DFT results

HSE12s predicts that a (100) slab of nickel tin telluride Ni6SnTe2 [I4mm] (film thickness 3.7 Å) has a workfunction of 4.52 eV.
PET-MAD-S 1.6 (machine-learned potential) predicts that Hf substituting for Sc in Sc4RuIr3 [I4/mmm] (1 in 16) has an energy of substitution of -0.32 eV.
HSE06 hybrid DFT gives a (11-20) slab of CaMgAu2 intermetallic [R-3m] (film thickness 7.0 Å) a workfunction of 3.09 eV.
vdW-DF-cx gives a neutral missing O atom (site 4 of 8) in Mg3Ga2GeO8 [Cm] (28-site supercell, all Δμ = 0 relative to the elemental phases) (remark: doubtful: it includes the strain energy of another functional's geometry) an E_f of 5.88 eV.
HSE06 hybrid DFT gives Al-site In (next to 4 Al, 2 Nb and 6 Ti) in Ti2NbAl3 intermetallic [Cmmm] (1 of 18 replaced) a DOS near E_F (about ±0.4 eV) of 0.457 states/eV per atom.
r2SCAN+rVV10 gives Ni-site In (site 2 of 2) in α-nickel molybdate (1 of 4 replaced) an energy of substitution of 0.23 eV.
HSE06 hybrid DFT gives the (100) surface of TaAl [I41/amd] (9.8 Å film) a computed VBM–CBM gap of 0.00 eV. In the lab, bulk TaAl (phase not stated) shows a band gap of 0 eV (metallic, no gap).
r2SCAN+rVV10 gives the neutral H interstitial in HfSn4S3Se7 [P3m1] (45-site supercell, all Δμ = 0 relative to the elemental phases) an E_f of 0.90 eV.